a-SiO₂ with 4.1 surface OH sites per nm², band of the Si-C stretch of CH2 bonded to C and Si (mixed with the skeletal bend at Si bonded to C, two Cl and O; symmetric Si-O stretch of O bonded to two Si; one mode per cell) at the reacting site after the step O-H* + Si(nPr)Cl3 → O-Si(nPr)Cl2* + HCl, slab model with a cell area of 1.5 nm²
functional: r2SCAN+rVV10
remark: such values missed their lab check in r2SCAN+rVV10; one small patch, and a learned potential made the glass; the product may have lower forms
wave number (harmonic): 786 cm-1

Ru(0001) (clean), band of the symmetric C-H stretch of CH3 bonded to three Ru (2 modes per cell) at the reacting site before the step AlMe2* → AlMe* + Me* (earlier: AlMe3 monomer dissociates at its bond to Me), slab model with a cell area of 1.0 nm²
functional: GGA-PBEsol
remark: such values missed their lab check in r2SCAN+rVV10; one Me had left the Al atom beforehand, which the equation doesn't show; other bonds also changed, which the equation doesn't show
harmonic vibrational frequency (intensity-weighted average): 2627 cm-1